Compound, System, Theory, Remark, "Core-level Al 2p3/2 binding energy (from the vacuum level of the adsorbate-free surface, calibrated to one measured line) [eV]"
"Al2O3(0001) (α phase, clean surface)", "surface Al atom (bonded to 3 O, and to Cl of the adsorbate; 0.3 Å above the adsorbate-free surface's top heavy atom; one of 3 alike) beside reacted SnCl4 (split into Cl3Sn (on Al and O) and Cl (on Al)), surface coverage 0.73 nm⁻²", PBEsol ΔSCF on r2SCAN+rVV10 geometries, "its lab check passed, but had no case like this; its calibration, in a metal, may not carry over; other products may be lower", 79.29